Within DFT-HSE06, N on O's site in a stack of amorphous SiO2 between TaN(001) electrodes with 4.0 more O per nm² (9.5 Å from the electrode's outer plane at interface 1, in the amorphous SiO2, at a site bonded to 2 Si, 8.0×10¹³ per cm²) (remark: one site in one model) is found to have a length of the shortest bond formed by the N atom, with Si of 1.610 angstrom.